## one W adatom at the triangular-microfaceted B step of the Pd(111) surface
RPBE results
remark: the same calculation in r2SCAN+rVV10 missed its lab check on metal adatoms; the adatom is metastable, as it's lower once it enters or rearranges the surface; the slab's magnetism may be an artefact
adsorption energy of the adatom attached to the step from the lower terrace, free-atom reference (negative = bound): -6.303 eV

## single Zr adatom at a square-microfacet (A-type) step on the Re(0001) surface
PBEsol results
remark: the same calculation in r2SCAN+rVV10 missed its lab check on metal adatoms
adsorption energy of the adatom attached to the step from the lower terrace, free-atom reference (negative = bound): -8.172 eV

## one Pt adatom at the triangular-microfaceted B step of the Zr(0001) surface
PBEsol results
remark: the same calculation in r2SCAN+rVV10 missed its lab check on metal adatoms
adsorption energy of the adatom attached to the step from the lower terrace, free-atom reference (negative = bound): -8.178 eV

## one Bi adatom at the triangular-microfaceted B step of the Ru(0001) surface
PBEsol results
remark: the same calculation in r2SCAN+rVV10 missed its lab check on metal adatoms
adsorption energy of the adatom attached to the step from the lower terrace, free-atom reference (negative = bound): -5.174 eV

## a single Al adatom at an A step (with a square microfacet) of Rh(111)
PBEsol results
remark: the same calculation in r2SCAN+rVV10 missed its lab check on metal adatoms
adsorption energy of the adatom attached to the step from the lower terrace, free-atom reference (negative = bound): -5.977 eV

## one Pd adatom at the triangular-microfaceted B step of the Ti(0001) surface
RPBE results
remark: the same calculation in r2SCAN+rVV10 missed its lab check on metal adatoms
adsorption energy of the adatom attached to the step from the lower terrace, free-atom reference (negative = bound): -4.467 eV

## single Sb adatom at a square-microfacet (A-type) step on the Co(0001) surface
r2SCAN+rVV10 results
remark: not checked against measurements
adsorption energy of the adatom attached to the step from the lower terrace, free-atom reference (negative = bound): -4.670 eV